Computed values

Crystal  Case  Theory  Remark  Result
anatase TiO2 with 2 La for Ti and 2 Cl for O in 8 formula units  lowest arrangement found, stress-free, space group P-1, the ideal anatase cell's axes a ≤ b  PBEsol on r2SCAN+rVV10 geometries  not checked against measurements; the anatase cell is probably only metastable; the anatase cell is partly reconstructed  mean Born effective charge Z*_aa of La 4.52 e; average Born effective charge of La along the b axis 4.38 e; avg. La Born effective charge (BEC, cc component) 4.75 e; mean Born effective charge Z*_aa of Ti 5.13 e; average Born effective charge of Ti along the b axis 4.52 e; avg. Ti Born effective charge (BEC, cc component) 4.62 e
clean Rh(111)  Cl atom (in Cl4Nb; bonded to Nb) of reacted NbCl5 (split into Cl4Nb (on Rh) and Cl (on Rh)), at a coverage of 1.01/nm²  r2SCAN on r2SCAN+rVV10 geometries  other products may be lower  Bader effective charge of chlorine in the ground state -0.54 e; net Bader charge of the core-ionized chlorine atom, core-hole charge included 0.03 e; core-hole-induced increase in the adsorbate's Bader electron count (overestimates CT) 0.82
perovskite superlattice with SrTiO3 and LaAlO3 layered parallel to the (111) plane  period of 1 + 1 cation planes, relaxed to zero stress, I-4, pseudocubic frame with a ≤ b ≤ c  r2SCAN+rVV10  not checked against measurements; its symmetry isn't settled  a 3.826 Å; lattice constant b 3.826 Å; unit-cell dimension c 3.851 Å; cell volume per formula unit 56.37 Å^3; average M–X–M angle between connected octahedra 171.7 °
clean Mo(110)  C atom (in C3H9Si; bonded to 3 H and Si, and to Mo of the surface; one of 2 alike) of the adsorbed product of the step SiMe3(NMe2) → SiMe3* + NMe2*, at a coverage of 0.89/nm²  PBEsol ΔSCF on r2SCAN+rVV10 geometries  not checked against measurements; the product may have lower forms  C 1s core-level shift vs. C bound to 3 H and Si in gas-phase DMATMS after adding the work function of the adsorbate-free surface -0.98 eV
gas-phase reaction IrF → Ir + F  -  ωB97M-V//PBE0-D3(BJ)  not checked against measurements; unsure, as CCSD(T) disagrees; spin-orbit coupling is treated only roughly  bond dissociation enthalpy, ΔH_298 378.2 kJ/mol; Gibbs free energy of reaction at 298 K and 1 bar 347 kJ/mol; Gibbs free energy of reaction at 500 K and 1 bar 325 kJ/mol; Gibbs free energy of reaction at 700 K and 1 bar 302 kJ/mol
F-doped silicon oxide (SiOF) with 7 at.% F (amorphous Si36F8O68 model)  one Ne atom, lowest-energy solute site in one amorphous cell, centred 3.03 Å from the nearest atom of the solute-free host, minimum solute–host separation r(Ne–F) = 3.03 Å  r2SCAN on r2SCAN+rVV10 geometries  not checked against measurements; the glass is a bond-switching model  gas insertion energy E_ins (w.r.t. the free gas, negative for binding) -0.06 eV
low-density a-InGaZnO4 (ρ = 5.24 g/cm³)  O atom (bonded to 2 Ga and 1 Zn; 3.45 Å from the defect) at an O vacancy (charge +2; the missing O was bonded to 2 Ga and 1 Zn; nearest metals Ga at 1.8 Å, Ga at 2.0 Å, Zn at 2.3 Å, Zn at 3.0 Å and Zn at 3.7 Å)  r2SCAN  such values missed their lab check; a learned potential made the glass; includes a lasting rearrangement of the glass  oxygen-17 quadrupolar coupling C_Q -5.31 MHz; EFG asymmetry parameter η 0.73
lone Ga atom on free-standing graphene with a six-atom hole made by deleting a single ring  -  RPBE on r2SCAN+rVV10 geometries  the same calculation in r2SCAN+rVV10 missed its lab check  E_ads at the most favorable site, referenced to the isolated atom, positive for binding 5.03 eV; energy at the most stable site relative to an adatom on the pristine sheet -4.55 eV
N on O's site in amorphous In-Ga-Zn oxide (In:Ga:Zn = 5:1:6)  at an O site originally bonded to Zn at 2.02 Å, Zn at 2.03 Å, In at 2.17 Å, In at 2.19 Å  HISS  a learned potential made the glass; not checked against measurements, and a related check on crystals missed; a single hole may be bound too weakly; one site in one model  (1+/0) donor level below the conduction band 0.82 eV; (0/1-) acceptor level below the conduction band 0.71 eV; (1+/0) donor level above the valence band 2.19 eV; (0/1-) acceptor level above the valence band 2.31 eV
the aqueous equilibrium [As(OH)3] + C3H4O4 ⇌ [As(C3H3O4)(OH)2] + H2O  ligand, in any protonation state: malonate  DLPNO-CCSD(T)/CBS//B3LYP-D4 plus ωB97M-V/SMD solvation with no outer waters  not checked against measurements, and ωB97M-V/SMD's mean absolute error on binding constants is 8.1 log units  decimal logarithm of the equilibrium constant K at 25 °C -1.6
gas-phase ion-pair formation e⁻ + GaCl2(SMe) → GaCl(SMe)⁺ + Cl⁻ + e⁻  -  PBE0-D3(BJ)//ωB97X-D3(BJ)  not checked against measurements  0 K thermochemical limit for the reaction 8.04 eV
the aqueous equilibrium [Ti(OH)3(H2O)3] ⇌ [Ti(OH)4(H2O)2]⁻ + H⁺  -  PBE0-D3(BJ)/SMD//B3LYP-D4 with 12 explicit outer waters  the same calculation in ωB97M-V/SMD missed its lab check; the method's mean absolute error on like measurements is 2.2 log units  acidity constant pK_a at 25 °C 11.0
CCN* → CN* + C* on Al/Ni-terminated NiAl(110)  -  rev-vdW-DF2  not checked against measurements  ΔE of reaction with adsorbates at infinite separation -0.16 eV
OH-terminated amorphous Al2O3 (7.2 OH nm⁻²)  MoCl5 adsorbed on a full inhibitor layer of benzotriazole (bound by benzotriazole + OH* → C6H4N3* + H2O; 3.6 per nm²), simulation cell cross-section 1.11 nm²  r2SCAN+rVV10  one patch of a glass that a learned potential made; the slab has a lower form  minimum Cl(molecule)–H(inhibitor) distance 2.82 Å; h(Mo) of the precursor above the uppermost heavy atom of the unperturbed layer 1.6 Å; sum of the Bader net atomic charges over the adsorbed molecule -0.10 e
aqueous-phase oxidation of Ge(OH)3-SnH3 (a model cluster for GeSn) with H2O2 at the Ge-Sn bond  1 M etchant, 3 extra explicit solvent waters, competing path to the lowest found, oxidation in multiple steps  ωB97M-V/C-PCM//B3LYP-D4  this method missed its lab check  Gibbs free energy of activation ΔG‡ at 25 °C for the greatest climb from the reactants or any previously reached minimum 113.9 kJ/mol
(2×1)-reconstructed Si0.5Ge0.5(100) surface with every dimer atom capped by a single Cl, after adsorbing 1.6 × 10¹⁴ O atoms/cm²  reaction O(g) → O(surface), 1.23 nm^2 surface supercell  HSE06//r2SCAN+rVV10  r2SCAN+rVV10 missed its lab check on metals; a rebuilt layer, which a real surface needn't reach; one random arrangement of the alloy  mean differential reaction energy over the range from zero to this coverage -6.21 eV